When CoIrRu16 (space group C2/m) is calculated with WC (remark: doubtful: it includes the strain energy of another functional's geometry), the alloy formation enthalpy from the I4/mmm parent compounds IrRu8 and CoRu8 is 2.018 meV atom⁻¹.